Compound	Case	Functional	Shortest bond length Ti-N [Å]	Longest bond length Ti-N [Å]	Bond length Ti-N (to the adsorbate) [Å]
clean TiN(100)	surface Ti atom (bonded to 5 N, and to N of the adsorbate; 0.1 Å below the adsorbate-free surface's top heavy atom; one of 2 alike) beside intact adsorbed SiH(NMe2)3, surface concentration Γ = 0.86 nm⁻²	r2SCAN+rVV10	2.02	2.28	2.33